Computed values

crystal, space group, theory, plasma frequency of the Drude term [eV]
Y₂AuAl intermetallic, "Fm3̄m, cubic", "r²SCAN, from the optical spectrum", 4.11